Simulation summary

formula & symmetry & functional & mean atomic volume [Å^3/atom] \\
\hline
Mg₃GaO₂ & P6₃/mmc, #194 & r2SCAN & 12.2 \\